Simulation summary

Q: What does HSE06 on r2SCAN geometries give for the metal with the most spin at an O vacancy (charge +1) in a-In–Ga–Zn–O with cation ratio In:Ga:Zn = 1:1:4 (remark: not checked against measurements; a learned potential made the glass; the isotropic part lacks core polarization; such forms are almost never the stable ones; most sites may ionize in a larger cell)?
A: The isotropic ⁶⁷Zn hyperfine coupling (mean over 9 sites where that is Zn) is 303 MHz, the isotropic ⁶⁷Zn hyperfine coupling (lowest of 9 sites where that is Zn) is 231 MHz, the isotropic ⁶⁷Zn hyperfine coupling (highest of 9 sites where that is Zn) is 426 MHz and the scatter (1σ) of the isotropic ⁶⁷Zn hyperfine coupling (over 9 sites where that is Zn) is 71 MHz.